| formula | system | method | remark | per-N average adsorption energy relative to gaseous NH₃ minus 3/2 gaseous H₂, negative if exothermic [eV] |
|---|---|---|---|---|
| a layer of atomic N on the Al/Ni-terminated NiAl(110) surface | 10.0 N atoms/nm² | r2SCAN+rVV10 on rescaled rev-vdW-DF2 geometries | the same calculation in rev-vdW-DF2 missed its lab check on pure metals; the layer reconstructs the surface, and other reconstructions may be lower; metastable, as a structure with a displaced host atom lies over 1 eV lower | 0.94 |